First-principles data

HSE06 on r²SCAN geometries gives a Ga atom (neighbours O at 1.89, 1.89, 1.92, 2.01 and 2.02 Å; H at 2.14 Å; nearest metal Ga at 2.91 Å; 2.14 Å from the defect) at interstitial H (charge 0; as H on metal; nearest metals Zn at 2.0 Å, Ga at 2.1 Å, Ga at 2.6 Å, Ga at 2.9 Å and Ga at 3.2 Å) in a-In–Ga–Zn–O with cation ratio In:Ga:Zn = 1:4:1 (remark: a learned potential made the glass; this method's Ga and In couplings were 30 to 70% too small in two measured radicals; the isotropic part lacks core polarization; this form is never the stable one in HSE06) an isotropic component of the ⁶⁹Ga hyperfine coupling tensor of -100 MHz, a ⁶⁹Ga hyperfine tensor principal component with the smallest absolute value of -93.0 MHz, an intermediate-magnitude principal value of the ⁶⁹Ga hyperfine tensor of -103 MHz and a ⁶⁹Ga HFC tensor principal value of greatest magnitude of -104 MHz.
r2SCAN meta-GGA gives a Ga atom (neighbours O at 1.86, 1.91 and 1.91 Å; H at 1.95 Å; nearest metal Ga at 2.96 Å; 1.69 Å from the defect) with the most spin in its sphere at an O vacancy holding one H (charge 0; as H on metal; the missing O was bonded to 3 Ga; nearest metals Ga at 1.7 Å, Ga at 2.2 Å, Ga at 2.3 Å, Zn at 3.2 Å and Ga at 3.5 Å) in a-Ga-Zn-O (cation ratio Ga:Zn = 5:1) (remark: not checked against measurements; a learned potential made the glass; this method's Ga and In couplings were 30 to 70% too small in two measured radicals; the isotropic part lacks core polarization; this form is never the stable one in HSE06) an isotropic component of the ⁶⁹Ga hyperfine coupling tensor of 2727 MHz, a ⁶⁹Ga hyperfine tensor principal component with the smallest absolute value of 2667 MHz, an intermediate-magnitude principal value of the ⁶⁹Ga hyperfine tensor of 2669 MHz and a ⁶⁹Ga HFC tensor principal value of greatest magnitude of 2844 MHz.